First-principles data

the reaction CH3CH2NHCH3* → CH3CHNHCH3* + H* on Ru(10-15) was studied in RPBE//rev-vdW-DF2 (remark: not checked against measurements), where its reaction energy (each species adsorbed separately) equals -0.39 eV.
Within HSE06 on r2SCAN geometries, a Zn atom (neighbours O at 1.93, 1.97, 1.99 and 2.07 Å; H at 1.81 Å; nearest metal Zn at 2.80 Å; 1.81 Å from the defect) at an O vacancy holding two H (charge +1; as two H on metals; the missing O was bonded to 1 Ga and 3 Zn; nearest metals Zn at 1.8 Å, Zn at 1.9 Å, Zn at 2.6 Å, Ga at 3.1 Å and In at 3.4 Å) in glassy InGaZnO4 (remark: a learned potential made the glass; the structure isn't a minimum in HSE06; the isotropic part lacks core polarization; this form is never the stable one in HSE06) is found to have an isotropic ⁶⁷Zn hyperfine coupling of -44.7 MHz, a principal ⁶⁷Zn hyperfine value (smallest in size) of -32.8 MHz, a principal ⁶⁷Zn hyperfine value (middle in size) of -43.8 MHz and a principal ⁶⁷Zn hyperfine value (largest in size) of -57.4 MHz.
vulcanite CuTe (r²SCAN geometry, a < b < c setting) was studied in PBEsol + Boltzmann transport with a constant mean free path (remark: not checked against measurements; without dispersion, so weakly bound layers or chains may lie too far apart; the lattice has imaginary phonons at 295 K in one or more functionals), where its transverse orbital magnetoresistance Δρ/ρ (averaged over three axes, with field times mean free path at 100 T nm) equals 1.1 %, its transverse orbital magnetoresistance Δρ/ρ (averaged over three axes, with field times mean free path at 1000 T nm) equals 36 %, its longitudinal orbital magnetoresistance Δρ/ρ (averaged over three axes, with field times mean free path at 100 T nm) equals 0.88 % and its longitudinal orbital magnetoresistance Δρ/ρ (averaged over three axes, with field times mean free path at 1000 T nm) equals 18 %.
Within r2SCAN+rVV10, Si(111):H, one H on each top Si atom, after substituting Br for 5.2 H per nm² (cell area 1.15 nm²) is found to have a mean Bader charge (added Br bonded to 1 Si) of -0.67 e and a mean Br-Si bond length (added Br bonded to 1 Si) of 2.237 Å.
CsCl-type LiAg in Pm-3m (r2SCAN structure) was studied in PBEsol + Boltzmann transport with a constant relaxation time (remark: the same calculation in r2SCAN missed its lab check on Hall coefficients for a constant mean free path), where its ordinary weak-field Hall coefficient at 295 K (negative if electron-like) equals -0.666 ×10⁻¹⁰ m³/C.
Within PBEsol, polar o-ZrO2 with 6.25% of the cations replaced by Ge (biaxially strained (+2%) (001) film, single Zr30Ge2O64 SQS, coherent polarization reversal through the tetragonal structure) (remark: not checked against measurements) is found to have a switching barrier of 10.9 meV per formula unit, an energy of the reversed state relative to the start, with the dopants left in place of 8.3 meV per formula unit and a spontaneous polarization (half the charge switched along c) of 36.6 μC/cm².
Within ωB97M-V//ωB97X-D3(BJ), the gas-phase dissociative electron attachment e⁻ + CHClBrI → CHBrI + Cl⁻ (remark: not checked against measurements) is found to have a thermochemical threshold energy at 0 K of -0.40 eV.
Within PBEsol, rutile TiO2 with 1 Ge for Ti in 8 formula units ((101) film clamped to the lattice of MoO2, space group P1, the ideal rutile cell's axes, single domain at 0 K and fixed strain) (remark: the same calculation in r2SCAN+rVV10 missed its lab check; the cell is polar, so this may be a frozen ferroelectric's response; r2SCAN+rVV10 missed a lab check of how strain shifts anatase's soft mode; undoped rutile TiO2 comes out much too soft) is found to have a polarization induced by 1 MV/cm (normal to the film, in the softer sense) of 8.24 μC/cm² and an energy density stored at 1 MV/cm (normal to the film, in the softer sense) of 4.10 J/cm³.
Within rev-vdW-DF2, the dissociation step *CH3NH2 → *CH3 + *NH2 on the (110) facet of IrAl terminated by both Al and Ir is found to have a C-N distance in the transition state (breaking bond) of 2.31 Å, a magnitude of the transition state's imaginary frequency (rigid slab) of 500 cm-1, a net Bader charge on the adsorbate in the transition state of -0.39 e and a zero-point correction to the forward barrier of -0.22 eV.
Within HSE06 on r2SCAN geometries, an H atom (neighbours In at 1.78 Å (which has 5 O), In at 1.96 Å (5 O); nearest O at 2.35 and 2.43 Å) at interstitial H (charge -1; as H on metal; nearest metals In at 1.8 Å, In at 2.0 Å, In at 2.8 Å, In at 3.0 Å and In at 3.4 Å) in amorphous In-Ga-Zn oxide (In:Ga:Zn = 3:1:2) (remark: such values missed their lab check, which had only other elements; a learned potential made the glass; usually not the lowest form at this charge; includes a lasting rearrangement of the glass) is found to have a quadrupole coupling C_Q of ²H of 0.074 MHz and a field-gradient asymmetry η of 0.18.
the reaction IrCl(CO)3* + Si(CH3)3* → Ir(CO)3* + SiCl(CH3)3* on Ir(111) was studied in RPBE//rev-vdW-DF2 (remark: this method puts whole depositions too far uphill), where its reaction energy (each species adsorbed separately) equals -0.13 eV.
Within optB88-vdW//rev-vdW-DF2, the reaction Ni(tmeda)Cl2* + Al(N(CH3)2)2* → Ni(tmeda)Cl* + Al(N(CH3)2)2Cl* on Al/Ni-terminated NiAl(110) (tmeda: tetramethylethylenediamine) (remark: the same calculation in rev-vdW-DF2 missed its lab check; no saddle was found on the path) is found to have an energy of the proposed path's top above the separately adsorbed reactants of 0.21 eV.
dissociative electron attachment to gas-phase Si(OH)4 forming OH⁻ and Si(OH)3 was studied in B2GP-PLYP-D3(BJ)//ωB97X-D3(BJ) (remark: not checked against measurements), where its thermochemical threshold energy at 0 K equals 4.08 eV.
the association complex formed by PtF6 and Si2H6 in the gas phase before they exchange ligands to yield PtHF5 and SiH3SiH2F (S = 1) was studied in PW6B95-D3(BJ)//ωB97X-D3(BJ) (remark: not checked against measurements; strong spin-orbit coupling is left out), where its enthalpy at 298 K relative to the separated reactants equals -237.2 kJ/mol.
Within ωB97M(2)//PBE0-D3(BJ), the gas-phase reaction AlMeCl2(PH3) → AlMeCl2 + PH3 (remark: this method missed its lab check) is found to have a bond dissociation enthalpy at 298 K of 57.9 kJ/mol.
Within r2SCAN ΔSCF, a boron atom occupying a silicon lattice site next to an oxygen atom occupying a carbon lattice site in 4H-SiC in P6_3mc, no. 186 (4H polytype, charge +1, on the Si site with 4 C at 1.88 to 1.89 Å and the C site with 4 Si at 1.88 to 1.90 Å, atom: O with 3 Si at 1.84 to 1.85 Å, part of the defect) (remark: such values missed their lab check) is found to have a core-level O 1s binding-energy shift (relative to O on C's site at charge +2) of -0.71 eV, an initial-state part of the O 1s shift (relative to O on C's site at charge +2) of -1.22 eV and a final-state (screening) part of the O 1s shift (relative to O on C's site at charge +2) of 0.51 eV.
Within CCSD(T)//PBE0-D3(BJ), the gas-phase reaction InEtCl2 → InHCl2 + C2H4 (remark: not checked against measurements) is found to have an activation enthalpy at 298 K (one step) of 208.1 kJ/mol.
Within HSE06 on r2SCAN+rVV10 geometries, monoclinic ZrO2, space group P21/c, with La on 12.5% and Nb on 12.5% of cation sites (no applied stress, one SQS realization with cell contents Zr24La4Nb4O64) (remark: not checked against measurements; the polar phase is strongly distorted) is found to have an energy relative to the polar Pca21 phase of 9.9 meV per formula unit.
cyclo[C(CH2)CHCHCHCH] on Si-terminated PtSi(011) (axes b < a < c) was studied in detailed balance with unit sticking on r2SCAN+rVV10//rev-vdW-DF2 (remark: the same calculation in rev-vdW-DF2 missed its lab check on binding energies), where its log10 of the desorption rate constant in s⁻¹ (200 °C) equals -15.8, its log10 of the desorption rate constant in s⁻¹ (300 °C) equals -9.9 and its log10 of the desorption rate constant in s⁻¹ (400 °C) equals -5.8.
Within r2SCAN+rVV10, a freestanding (100)-oriented Hf0.5Zr0.5O2 thin film 4 cation layers thick, cut from the ferroelectric orthorhombic Pca2_1 phase (c-axis polarization, plane-by-plane Hf/Zr alternation, top and bottom each with 2 × (2 F in place of one O) per 26 Å² cell) (remark: not checked against measurements; the k-mesh can miss a band edge) is found to have an ionisation energy (polarization's positive face) of 9.58 eV, an ionisation energy (polarization's negative face) of 9.62 eV, an electron affinity (polarization's positive face) of 4.90 eV, an electron affinity (polarization's negative face) of 4.94 eV and a theoretical band gap (counting any surface states) of 4.7 eV.
Within detailed balance with unit sticking on r2SCAN+rVV10//rev-vdW-DF2, the BHBr2 adsorbate on W(110) (remark: the same calculation in rev-vdW-DF2 missed its lab check on binding energies; some starts fell apart, so it may be short-lived) is found to have a log10 of the desorption rate constant in s⁻¹ (200 °C) of -16.0, a log10 of the desorption rate constant in s⁻¹ (300 °C) of -10.3 and a log10 of the desorption rate constant in s⁻¹ (400 °C) of -6.3.
Within transition-state theory on HSE06-D3(BJ)//r2SCAN+rVV10, the reaction [C2H3O2]* + HfCl4 → Cl* + [C2H3O2]HfCl3* at a full inhibitor layer of acetic acid (bound by AcOH + OH* → C2H3O2* + H2O; 4.1 per nm²) on OH-terminated a-MoO3 (4.1 OH/nm²) as a model for molybdenum native oxide (10 Pa gas pressure, 1.46 nm² cell) (remark: not checked against measurements; a lower path may exist; a structure isn't fully relaxed; from a constrained structure, not a true saddle; one patch of a glass that a learned potential made; other bonds change too; the reference layer relaxed to a lower form; with estimated vibrations) is found to have a Arrhenius activation energy of the reaction from the adsorbed state (250 °C) of 0.68 eV, a log10 of the rate constant of the reaction from the adsorbed state in s⁻¹ (250 °C) of 6.5 and a log10 of the forward rate per site in s⁻¹, ignoring the reverse reaction (250 °C) of 2.9.
one Cr atom on free-standing pristine monolayer 1H-MoSe2 was studied in HSE06+rVV10 on r2SCAN+rVV10 geometries (remark: the same calculation in r2SCAN+rVV10 missed its lab check), where its binding energy (at its deepest site, against the free atom, positive if bound) equals 1.03 eV and its energy relative to the free atom (at the transition state for passing through) equals 1.32 eV.
The reaction GaMe3 → C3H8Ga* + H* (by C-H scission; GaMe3 = trimethylgallium) at a full inhibitor layer of aniline (bound by aniline → C6H6N* + ½ H2; 2.6 per nm²) on clean Mo(110) (supercell area of 1.54 nm²) was studied in optB88-vdW//r2SCAN+rVV10 (remark: not checked against measurements; the inhibitors move aside, over an unknown barrier), where its transition-state energy (relative to the separated reactants) equals 1.06 eV, its activation barrier (from the adsorbed state) equals 1.82 eV, its shift of the transition-state energy by the inhibitor (inhibited less uninhibited surface, each at its best site) equals 2.14 eV and its reaction energy (from the separated reactants to the adsorbed products) equals -0.53 eV.
The reaction O-H* + SiMe2(tBu)(NMe2) → O-SiMe2(tBu)* + HNMe2 (SiMe2(tBu)(NMe2) = (tert-butyl)(dimethylamino)dimethylsilane) on methyl-functionalized amorphous SiO2 (model of SiOCH) with 2.8 Si-CH3/nm² and 1.4 OH/nm² (supercell area of 1.45 nm²) was studied in ωB97M-V//r2SCAN+rVV10 (remark: not checked against measurements; one patch of a glass that a learned potential made; the slab may have a lower form), where its reaction energy (from the separated reactants to the adsorbed products) equals -1.52 eV, its reaction energy (from the separated reactants to the separated products) equals -1.08 eV and its desorption energy of the gaseous product equals 0.44 eV.
bare MgO(100) was studied in PBEsol ΔSCF on r2SCAN+rVV10 geometries (remark: its calibration, in a metal, may not carry over), where its core-level Mg 2p3/2 binding energy (interior line, about 2 Å deep, from the vacuum level, calibrated to one measured line) equals 53.01 eV.
Within ωB97X-D3(BJ), gaseous GeMe3(NC4H8) (name: trimethyl(pyrrolidino)germane) is found to have a zero-point energy of 6.270 eV.
A silicon atom occupying an aluminum lattice site next to hydrogen in an interstitial position in zincblende AlAs in F-43m, no. 216 (lowest-energy configuration for each charge state) was studied in HSE06 (remark: not checked against measurements), where its relaxation volume (charge 0) equals -2.4 Å³, its slope of the formation energy with tensile biaxial strain in the (001) plane (charge 0) equals 12 meV/% and its slope of the formation energy with tensile strain under uniaxial stress along [110] (charge 0) equals 6 meV/%.
the Se–Lu pair (neutral atoms, isolated) (lowest-lying state found, measured from the free-atom dissociation limit) was studied in scalar-relativistic r2SCAN (remark: not checked against measurements), where its interaction energy (0.8 Å apart) equals 489.5 eV, its interaction energy (0.9 Å apart) equals 300.8 eV, its interaction energy (1 Å apart) equals 188.8 eV, its interaction energy (1.1 Å apart) equals 119.9 eV, its interaction energy (1.2 Å apart) equals 77.10 eV and its interaction energy (1.3 Å apart) equals 49.99 eV.
Within r2SCAN+rVV10, a freestanding (001)-oriented tetragonal ZrO2 (P42/nmc) thin film with a thickness of 6 cation layers (indexed using lattice constants 3.6 × 3.6 × 5.2 Å, O-to-N exchange, 1 × (3 O out, 2 N in) per face per lateral cell of 26 Å²) (remark: not checked against measurements; it may have no barrier to the lower form; only metastable) is found to have a mean bond length of N bound to 4 cations (inside the film) of 2.07 Å and a mean Bader charge of N bound to 4 cations (inside the film) of -1.57 e.
Within r2SCAN, an O atom (bonded to 1 Ga and 3 Zn; 2.87 Å from the defect) at an O vacancy holding one H (charge -1; as H on metal; the missing O was bonded to 2 Ga and 1 Zn; nearest metals Ga at 1.9 Å, Zn at 1.9 Å, Ga at 2.4 Å, Zn at 3.2 Å and Ga at 3.3 Å) in amorphous Ga-Zn oxide (Ga:Zn = 1:1) (remark: not checked against measurements; a learned potential made the glass; metals trap two of the electrons, and in HSE06 such forms are almost never as stable as charge +1; without the cell's charged background, about 0.2 eV higher per unit of positive charge; with the core hole its sign may differ) is found to have an initial-state O 1s binding-energy shift (relative to its element's mean in the defect-free film) of 0.07 eV and an initial-state O 1s binding-energy shift (relative to the same atom without the defect) of 0.01 eV.
LaIrIn5 in P4/mmm, no. 123 (structure optimized with r2SCAN) was studied in LAK + Boltzmann transport with a constant relaxation time (remark: the same calculation in r2SCAN missed its lab check on Hall coefficients for a constant mean free path), where its ordinary weak-field Hall coefficient at 295 K (negative if electron-like) (field along a) equals 0.410 ×10⁻¹⁰ m³/C, its ordinary weak-field Hall coefficient at 295 K (negative if electron-like) (field along c) equals -4.50 ×10⁻¹⁰ m³/C and its ordinary weak-field Hall coefficient at 295 K (negative if electron-like) (averaged over directions) equals -1.23 ×10⁻¹⁰ m³/C.